vacancy-ordered double perovskite caesium hafnium chloride (111) surface
functional: r2SCAN+rVV10
ionization potential (semilocal DFT): 7.08 eV
E_vac − E_CBM (semilocal DFT): 2.47 eV

AuCs₄I₃ (110) surface (space group P4/mmm), against: Si
functional: r2SCAN+rVV10
ionization potential (semilocal DFT): 4.86 eV
E_vac − E_CBM (semilocal DFT): 1.77 eV

K7AsS2 (space group Pnma), (210) surface
functional: r2SCAN+rVV10
ionization potential (semilocal DFT): 1.88 eV
E_vac − E_CBM (semilocal DFT): 0.74 eV

CsLuTe₄Zn₂ (01-12) surface (space group P-3m1)
functional: r2SCAN+rVV10
ionization potential (semilocal DFT): 4.36 eV
E_vac − E_CBM (semilocal DFT): 3.02 eV

(H₃O)Ti₂O₃(HF)F₃·2H₂O (001) surface (space group P-1)
functional: r2SCAN+rVV10
ionization potential (semilocal DFT): 8.86 eV
E_vac − E_CBM (semilocal DFT): 6.39 eV